DFT results

formula; functional; remark; distance to the nearest Mo atom (at its lowest site) [Å]; height above the clean surface's outermost atom (at its lowest site) [Å]; Bader charge (at its lowest site) [e]; magnitude of its Hirshfeld spin moment (at its lowest site) [μB]
single Hf atom adsorbed on Mo(211); r2SCAN+rVV10; the slab's magnetism may be an artefact; 2.67; 1.32; 0.74; 0.00